Crystal & Space group & Case & Functional & Remark & Result & expt. \\
\hline
Mo$_3$V$_5$(110) slab & P4/mmm, #123 & 8.5 Å film & HISS & - & computed band gap 0.0 eV & - \\
In$_4$NP$_3$ & Pmm2, #25 & neutral vacancy on the N sublattice (VN), 32-atom cell & PBEsol & doubtful & net spin moment of the cell 0.483 μB; largest spin moment on one atom 0.023 μB & - \\
Mg2CdZn5O8 & P3m1 & neutral Cd-on-Mg antisite (site 2 of 2), 48-atom cell, from the pure elements & r²SCAN & - & formation energy 3.6 eV & - \\
Pd3Ag8 & C2/m & (001) surface, 9.8 Å film & r²SCAN & - & density of states within about 0.2 eV of the Fermi level 0.281 states/eV per atom & - \\
ZnTi$_8$Sb$_2$ & C2/m, #12 & - & PET-MAD-S 1.6 (machine-learned potential) & - & lowest optical phonon at the zone centre (negative if imaginary) 75.83 cm⁻¹ & - \\
YZnPS & - & sheet & HLE17 & - & ionization potential 7.8 eV & - \\
TiPtSe4 & C2/m & sheet, 3 layers & SOGGA & - & electron affinity 4.8 eV & - \\
Ni$_2$MgO$_4$ & I4$_1$/amd, #141 & Ca atom occupying a Mg lattice site (CaMg), 1 in 4 & TASK & - & net spin moment of the cell 8 μB; largest spin moment on one atom 0.886 μB & - \\
C & P6/mmm & sheet, 1 layer & HSE06 & - & computed band gap 0.0 eV & C (graphene): band gap = 0.5 eV (monolayer, film, epitaxial layer periodically bonded to SiC substrate, grown at 1360 C; not free-standing graphene, angle-resolved photoemission) \\
RbO3 & P21/c & (001) surface, 3.7 Å film & PBEsol & - & ionization potential 4.0 eV & - \\
Zn$_3$Hg$_3$SeTe$_5$ & Pm, #6 & Au atom occupying a Hg lattice site (AuHg) (site 3 of 3), 1 in 6 & r²SCAN & - & lattice constant a 6.263 Å; lattice constant b 4.387 Å; lattice constant c 13.24 Å; mean distance from the doped site to its 4 nearest neighbours 2.717 Å; change in volume per atom -1.470 % & - \\
CoZrGe(100) slab & Pnma, #62 & 13.0 Å film & PBEsol & - & work function 4.7 eV & - \\
Co$_2$Ge$_3$Sn & Aem2, #39 & - & PBEsol & - & density of states within about 0.4 eV of the Fermi level 0.529 states/eV per atom & - \\
Ni$_8$Nb & I4/mmm, #139 & - & BEEF-vdW & doubtful: it includes the strain energy of another functional's geometry & formation energy -0.1 eV per atom & - \\
ScLiF$_4$(001) slab & I4$_1$/a, #88 & 12.5 Å film & r2SCAN+rVV10 & - & surface energy 0.7 J/m² & - \\
SnLiRbBrCl$_5$ & P1, #1 & - & SCAN & doubtful: it includes the strain energy of another functional's geometry & formation energy -1.6 eV per atom & - \\